Computed values

* trigonal LaMgPd$_{2}$Zn$_{2}$ [P$\bar{3}$m1]: r²SCAN d$_{NN}$(Pd–Zn) 2.56 angstrom, d$_{NN}$(Mg–Zn) 2.86 angstrom, d$_{NN}$(La–Pd) 3.29 angstrom
* La2Co2P2N [C2/m]: r²SCAN electric field gradient V$_{zz}$ at La -5.42 ×10²¹ V/m², La-site field-gradient asymmetry parameter 0.61, La quadrupolar coupling magnitude 27.0 MHz, highest La NQR frequency 5.56 MHz, electric field gradient V$_{zz}$ at Co 2.30 ×10²¹ V/m², Co-site field-gradient asymmetry parameter 0.47